Computed values

Calculations on oxygen-vacancy–sulfur complex near the interface of an amorphous HfO2 film on amorphous InGaZn4O7 (0.2 Å into the amorphous HfO2 from interface 1) with HISS (remark: one site in one model; the defect moves or rebonds away from this site; a lower structure may be missing; includes a wider rearrangement of the stack; not checked against measurements) yield a passivation reaction energy (negative if exothermic) exchanging atoms with orthorhombic S8 (Fermi level at mid-gap of amorphous InGaZn4O7) of -0.74 eV and a passivation reaction energy using H2S as the source and giving off H2 (negative for exothermic), with EF at mid-gap of amorphous InGaZn4O7 of -0.25 eV.
With DFT (r2SCAN), we obtain for oxygen-vacancy–sulfur complex near the interface of an amorphous Al2O3 film on amorphous InGaZnO4 (0.7 Å into the amorphous InGaZnO4 from interface 2) (remark: one site in one model; a lower structure may be missing; includes a wider rearrangement of the stack; an unsure charge correction; not checked against measurements) a passivation reaction energy (negative if exothermic) exchanging atoms with orthorhombic S8 (Fermi level at mid-gap of amorphous InGaZnO4) of -0.39 eV and a passivation reaction energy using H2S as the source and giving off H2 (negative for exothermic), with EF at mid-gap of amorphous InGaZnO4 of -0.11 eV.
With DFT (r2SCAN), we obtain for the Si_DB–S complex (Si back-bonded to Ge, O and Si) close to the interface of the HfO2/SiO2 bilayer with Si0.75Ge0.25(001) fully strained to Si (0.6 Å into the Si0.75Ge0.25 from interface 1, the upper (001) face of Si0.75Ge0.25 against SiO2) (remark: one site in one model; the site was built around H, so may be tight; a lower structure may be missing; not checked against measurements) a passivation reaction energy (negative if exothermic) exchanging atoms with orthorhombic S8 (Fermi level at mid-gap of Si0.75Ge0.25) of -1.02 eV and a passivation reaction energy (negative if exothermic) from H2S, releasing H2 (Fermi level at mid-gap of Si0.75Ge0.25) of -0.74 eV.